DFT (PBEsol) gives Al<sub>4</sub>Ti<sub>2</sub>Y (I4/mmm) an elastic stiffness coefficient c<sub>33</sub> of 152.6 GPa, an elastic stiffness coefficient c<sub>44</sub> of 71.43 GPa, a ν<sub>H</sub> of 0.232, a longitudinal wave velocity of the polycrystalline aggregate of 6.970 km s⁻¹, a transverse acoustic velocity v<sub>T</sub> in polycrystalline form of 4.118 km s⁻¹ and a θ<sub>D</sub>^el of 518.4 K.
DFT (PBEsol) gives Ti3Mo2Ni (P4/mmm) an elastic stiffness coefficient c<sub>33</sub> of 282.3 GPa, an elastic stiffness coefficient c<sub>44</sub> of 26.74 GPa and a ν<sub>H</sub> of 0.403.
DFT (PBEsol) predicts that NaK<sub>2</sub>SbO<sub>4</sub> (I-4) has an elastic stiffness coefficient c<sub>33</sub> of 23.68 GPa, an elastic stiffness coefficient c<sub>44</sub> of 12.61 GPa, a ν<sub>H</sub> of 0.373, a longitudinal wave velocity of the polycrystalline aggregate of 3.405 km s⁻¹, a transverse acoustic velocity v<sub>T</sub> in polycrystalline form of 1.534 km s⁻¹ and a θ<sub>D</sub>^el of 195.5 K.
DFT (PBEsol) predicts that TaW3Mo2 (P4/mmm) has an elastic stiffness coefficient c<sub>33</sub> of 507.5 GPa, an elastic stiffness coefficient c<sub>44</sub> of 122.3 GPa, a ν<sub>H</sub> of 0.293, a longitudinal wave velocity of the polycrystalline aggregate of 5.420 km s⁻¹, a transverse acoustic velocity v<sub>T</sub> in polycrystalline form of 2.931 km s⁻¹ and a θ<sub>D</sub>^el of 387.8 K.
r2SCAN meta-GGA gives Al<sub>3</sub>NiRh<sub>2</sub> (P4/mmm) an elastic stiffness coefficient c<sub>33</sub> of 265.4 GPa, an elastic stiffness coefficient c<sub>44</sub> of 123.8 GPa, a ν<sub>H</sub> of 0.298, a longitudinal wave velocity of the polycrystalline aggregate of 6.590 km s⁻¹, a transverse acoustic velocity v<sub>T</sub> in polycrystalline form of 3.533 km s⁻¹ and a θ<sub>D</sub>^el of 502.9 K.
DFT (PBEsol) predicts that HfTiCu (P4/mmm) has an elastic stiffness coefficient c<sub>33</sub> of 170.7 GPa, an elastic stiffness coefficient c<sub>44</sub> of 81.12 GPa, a ν<sub>H</sub> of 0.309, a longitudinal wave velocity of the polycrystalline aggregate of 4.638 km s⁻¹, a transverse acoustic velocity v<sub>T</sub> in polycrystalline form of 2.438 km s⁻¹ and a θ<sub>D</sub>^el of 319.0 K.
DFT (PBEsol) gives NaKTeBr<sub>6</sub> (P312) an elastic stiffness coefficient c<sub>33</sub> of 9.30 GPa, an elastic stiffness coefficient c<sub>44</sub> of 4.64 GPa, a ν<sub>H</sub> of 0.346, a longitudinal wave velocity of the polycrystalline aggregate of 2.000 km s⁻¹, a transverse acoustic velocity v<sub>T</sub> in polycrystalline form of 0.971 km s⁻¹ and a θ<sub>D</sub>^el of 98.36 K.
r2SCAN meta-GGA predicts that Pb<sub>2</sub>BeMgP<sub>4</sub> (I-4) has an elastic stiffness coefficient c<sub>33</sub> of 99.42 GPa, an elastic stiffness coefficient c<sub>44</sub> of 44.11 GPa, a ν<sub>H</sub> of 0.270, a longitudinal wave velocity of the polycrystalline aggregate of 4.597 km s⁻¹, a transverse acoustic velocity v<sub>T</sub> in polycrystalline form of 2.582 km s⁻¹ and a θ<sub>D</sub>^el of 298.5 K.
DFT (PBEsol) predicts that CoV<sub>7</sub> (I4/mmm) has an elastic stiffness coefficient c<sub>33</sub> of 340.3 GPa, an elastic stiffness coefficient c<sub>44</sub> of 54.29 GPa, a ν<sub>H</sub> of 0.350, a longitudinal wave velocity of the polycrystalline aggregate of 6.629 km s⁻¹, a transverse acoustic velocity v<sub>T</sub> in polycrystalline form of 3.183 km s⁻¹ and a θ<sub>D</sub>^el of 459.9 K.
DFT (PBEsol) predicts that YSc2ZrSb2 (I4mm) has an elastic stiffness coefficient c<sub>33</sub> of 165.7 GPa, an elastic stiffness coefficient c<sub>44</sub> of 44.39 GPa, a ν<sub>H</sub> of 0.273, a longitudinal wave velocity of the polycrystalline aggregate of 4.904 km s⁻¹, a transverse acoustic velocity v<sub>T</sub> in polycrystalline form of 2.740 km s⁻¹ and a θ<sub>D</sub>^el of 318.5 K.
DFT (PBEsol) predicts that CuNiTi<sub>4</sub> (P4/mmm) has an elastic stiffness coefficient c<sub>33</sub> of 174.8 GPa, an elastic stiffness coefficient c<sub>44</sub> of 90.51 GPa, a ν<sub>H</sub> of 0.311, a longitudinal wave velocity of the polycrystalline aggregate of 6.184 km s⁻¹, a transverse acoustic velocity v<sub>T</sub> in polycrystalline form of 3.241 km s⁻¹ and a θ<sub>D</sub>^el of 442.8 K.
DFT (PBEsol) gives HfNbCSn (P6<sub>3</sub>mc) an elastic stiffness coefficient c<sub>33</sub> of 284.3 GPa, an elastic stiffness coefficient c<sub>44</sub> of 110.3 GPa, a ν<sub>H</sub> of 0.294, a longitudinal wave velocity of the polycrystalline aggregate of 5.090 km s⁻¹, a transverse acoustic velocity v<sub>T</sub> in polycrystalline form of 2.750 km s⁻¹ and a θ<sub>D</sub>^el of 361.7 K.
HSE06 hybrid DFT gives Al<sub>2</sub>MoW<sub>5</sub> (P-4m2) an elastic stiffness coefficient c<sub>33</sub> of 527.1 GPa, an elastic stiffness coefficient c<sub>44</sub> of 131.9 GPa, a ν<sub>H</sub> of 0.258, a longitudinal wave velocity of the polycrystalline aggregate of 5.727 km s⁻¹, a transverse acoustic velocity v<sub>T</sub> in polycrystalline form of 3.271 km s⁻¹ and a θ<sub>D</sub>^el of 436.9 K.
DFT (PBEsol) gives Al<sub>8</sub>Cu (I4/mmm) an elastic stiffness coefficient c<sub>33</sub> of 150.6 GPa, an elastic stiffness coefficient c<sub>44</sub> of 48.24 GPa, a ν<sub>H</sub> of 0.279, a longitudinal wave velocity of the polycrystalline aggregate of 6.786 km s⁻¹, a transverse acoustic velocity v<sub>T</sub> in polycrystalline form of 3.755 km s⁻¹ and a θ<sub>D</sub>^el of 499.5 K.
r2SCAN meta-GGA gives Cr3W4CN6 (P3m1) an elastic stiffness coefficient c<sub>33</sub> of 830.0 GPa, an elastic stiffness coefficient c<sub>44</sub> of 142.1 GPa and a ν<sub>H</sub> of 0.270.
DFT (PBEsol) gives BaNi2Ga2 (I4/mmm) an elastic stiffness coefficient c<sub>33</sub> of 84.06 GPa, an elastic stiffness coefficient c<sub>44</sub> of 35.54 GPa, a ν<sub>H</sub> of 0.369, a longitudinal wave velocity of the polycrystalline aggregate of 3.579 km s⁻¹, a transverse acoustic velocity v<sub>T</sub> in polycrystalline form of 1.629 km s⁻¹ and a θ<sub>D</sub>^el of 207.3 K.
DFT (PBEsol) gives Pt<sub>5</sub>MoV<sub>4</sub> (P4/mmm) an elastic stiffness coefficient c<sub>33</sub> of 463.8 GPa, an elastic stiffness coefficient c<sub>44</sub> of 183.1 GPa, a ν<sub>H</sub> of 0.260, a longitudinal wave velocity of the polycrystalline aggregate of 5.677 km s⁻¹, a transverse acoustic velocity v<sub>T</sub> in polycrystalline form of 3.232 km s⁻¹ and a θ<sub>D</sub>^el of 443.8 K.
DFT (PBEsol) gives Sr2Ag3GaAl4 (P-4m2) an elastic stiffness coefficient c<sub>33</sub> of 92.17 GPa, an elastic stiffness coefficient c<sub>44</sub> of 29.84 GPa and a ν<sub>H</sub> of 0.325.
r2SCAN meta-GGA predicts that InZnScY (P4<sub>2</sub>/mmc) has an elastic stiffness coefficient c<sub>33</sub> of 88.70 GPa, an elastic stiffness coefficient c<sub>44</sub> of 59.49 GPa, a ν<sub>H</sub> of 0.276, a longitudinal wave velocity of the polycrystalline aggregate of 4.511 km s⁻¹, a transverse acoustic velocity v<sub>T</sub> in polycrystalline form of 2.510 km s⁻¹ and a θ<sub>D</sub>^el of 293.8 K.
DFT (PBEsol) gives Cu<sub>3</sub>Ba<sub>2</sub>Se<sub>2</sub>O<sub>2</sub> (I4/mmm) an elastic stiffness coefficient c<sub>33</sub> of 88.04 GPa, an elastic stiffness coefficient c<sub>44</sub> of 36.79 GPa, a ν<sub>H</sub> of 0.270, a longitudinal wave velocity of the polycrystalline aggregate of 4.247 km s⁻¹, a transverse acoustic velocity v<sub>T</sub> in polycrystalline form of 2.384 km s⁻¹ and a θ<sub>D</sub>^el of 302.5 K.
r2SCAN meta-GGA gives CuAl2-type NiTa<sub>2</sub> (I4/mcm) an elastic stiffness coefficient c<sub>33</sub> of 409.4 GPa, an elastic stiffness coefficient c<sub>44</sub> of 103.8 GPa, a ν<sub>H</sub> of 0.313, a longitudinal wave velocity of the polycrystalline aggregate of 4.910 km s⁻¹, a transverse acoustic velocity v<sub>T</sub> in polycrystalline form of 2.563 km s⁻¹ and a θ<sub>D</sub>^el of 342.8 K.
DFT (PBEsol) gives MoVTa<sub>4</sub> (P4/mmm) an elastic stiffness coefficient c<sub>33</sub> of 321.3 GPa, an elastic stiffness coefficient c<sub>44</sub> of 55.35 GPa, a ν<sub>H</sub> of 0.356, a longitudinal wave velocity of the polycrystalline aggregate of 4.604 km s⁻¹, a transverse acoustic velocity v<sub>T</sub> in polycrystalline form of 2.180 km s⁻¹ and a θ<sub>D</sub>^el of 287.1 K.
DFT (PBEsol) predicts that Ga<sub>3</sub>ZnSc<sub>3</sub>Ge<sub>2</sub> (P-62m) has an elastic stiffness coefficient c<sub>33</sub> of 158.8 GPa, an elastic stiffness coefficient c<sub>44</sub> of 49.66 GPa, a ν<sub>H</sub> of 0.285, a longitudinal wave velocity of the polycrystalline aggregate of 5.063 km s⁻¹, a transverse acoustic velocity v<sub>T</sub> in polycrystalline form of 2.774 km s⁻¹ and a θ<sub>D</sub>^el of 356.8 K.
DFT (PBEsol) gives SnCu<sub>2</sub>Sr (P6<sub>3</sub>/mmc) an elastic stiffness coefficient c<sub>33</sub> of 76.00 GPa, an elastic stiffness coefficient c<sub>44</sub> of 15.55 GPa, a ν<sub>H</sub> of 0.283, a longitudinal wave velocity of the polycrystalline aggregate of 3.849 km s⁻¹, a transverse acoustic velocity v<sub>T</sub> in polycrystalline form of 2.116 km s⁻¹ and a θ<sub>D</sub>^el of 250.0 K.